Computed values

At the r2SCAN+rVV10 level, the etch step (*O)2SiF2 + SF4(g) → (*O)SiF3 + *OSF3 (SF4 breaking the Si-O back bond; once the site has reacted with 1 HF) on SiO₂ (amorphous, OH surface density 4.1/nm²) (site: Si, initial bonds: F 1.57 Å, F 1.58 Å, O 1.59 Å, O 1.61 Å, bond broken: 1.61 Å, cell area: 1.45 nm²) (remark: one patch of a glass that a learned potential made; one site of one small amorphous model; the surface is metastable, as it has a lower form; charges from the smooth valence density) shows a total QTAIM charge of the gas-derived atoms with the reaction products adsorbed of -0.31 e.
At the r2SCAN+rVV10 level, the etch step PF3(g) → F (on 1 Al) + PF2 (on 1 Al and 1 O), with the surface's Al-O parted (PF3 breaking its P-F bond) on bare (0001) surface of α-Al₂O₃ (1.37 nm² surface cell) (remark: charges from the smooth valence density) shows a net Bader charge on the atoms originating from the gas at the transition state of -0.20 e and a total QTAIM charge of the gas-derived atoms with the reaction products adsorbed of -0.16 e.
At the r2SCAN+rVV10 level, the etch step *InF3 + HF(g) → *InF3-F + H (on 1 O) (HF splitting its H-F bond) on In₂O₃(111) (bixbyite), fluorinated with 10.1 F atoms per nm² (at a site with one In that starts bonded to O at 2.09, O at 2.17, O at 2.29, F at 2.11, F at 2.16 and F at 2.24 Å, 1.78 nm² cell) (remark: the surface has many forms, and lower ones may exist; charges from the smooth valence density) shows a net Bader charge on the atoms originating from the gas at the transition state of -0.02 e.